Calculated properties

When AsBr6Cs2Li (space group Fm-3m, cubic) is calculated with r2SCAN+rVV10, the energy offset between the first and second valence bands is 0.17 eV. When C2H8ClNS (space group P21/c, monoclinic) is calculated with r2SCAN+rVV10 shifted to the HSE06 gap, the photon energy at which the direct absorption coefficient reaches 1 μm⁻¹ is 6.00 eV, the theoretical onset–gap separation (E_onset − E_gap) is 0.01 eV, the photon energy at which the direct absorption coefficient reaches 10 μm⁻¹ is 6.92 eV, the direct absorption coefficient at 589 nm is 0.00 per μm and the ideal solar cell efficiency for a 0.5 μm thick absorber with direct absorption only is 0.0 %. When the Cu-Au-Zn compound Cu2AuZn2 (space group C2/m, monoclinic) is calculated with r²SCAN, the ΔHf is -0.14 eV atom⁻¹. When C2KLuO6 (space group C2/c, monoclinic) is calculated with r²SCAN, the C 2p orbital occupancy per atom is 1.4, the occupied C 2p band centre relative to the VBM is -6.02 eV, the O 2p orbital occupancy per atom is 4.8 and the occupied O 2p band centre relative to the VBM is -3.18 eV. We ran r²SCAN on WNi2Si3 (space group Pmc21) and found that its W 5d orbital occupancy per atom is 5.4, its normalized first moment of the occupied W 5d projected density of states about EF is -3.05 eV, its Ni 3d orbital occupancy per atom is 8.9, its normalized first moment of the occupied Ni 3d projected density of states about EF is -2.78 eV, its Si 3p orbital occupancy per atom is 2.8 and its normalized first moment of the occupied Si 3p projected density of states about EF is -4.36 eV. When C12H13NO3 (space group P21, monoclinic) is calculated with HSE06, the theoretical band gap is 4.80 eV. We ran r2SCAN+rVV10 on the cobalt palladium selenide CoPd5Se12 (space group C2/m, monoclinic) and found that its N(EF) is 0.17 per eV per atom. We ran r²SCAN on the Ag-In-Sn compound AgIn6Sn (space group P-1, triclinic) (remark: metallic, and in good metals electrons carry most of the heat) and found that its B/G is 5.48, its speed of sound (longitudinal) is 2.71 km s⁻¹, its shear wave velocity is 1.04 km s⁻¹, its average sound speed v_avg is 1.18 km s⁻¹, its Debye temperature is 116 K and its κ_min is 0.29 W/(m·K).